{"formula": "α-quartz SiO2(0001) with 9.7 F per nm²", "case": "etch step (*O)2SiF2 + CHF3(g) → (*O)SiF3 + *OCHF2 (CHF3 breaking the Si-O back bond), 1.44 nm² cell", "xc": "transition-state theory on HSE06-D3(BJ)//r2SCAN+rVV10 with a ωB97M-V cluster correction", "remark": "r2SCAN+rVV10 missed its lab check on barriers", "decadic logarithm of the barrier-crossing frequency per vacant site in s⁻¹ from the gas at 1 Torr and 25 °C": -50.5, "decadic logarithm of the barrier-crossing frequency per vacant site in s⁻¹ from the gas at 1 Torr and 250 °C": -28.5, "decadic logarithm of the barrier-crossing frequency per vacant site in s⁻¹ from the gas at 1 Torr and 600 °C": -16.6, "log10 of the rate constant in s⁻¹ for reaction from the adsorbed state at 25 °C": -42.0, "log10 of the rate constant in s⁻¹ for reaction from the adsorbed state at 250 °C": -19.4}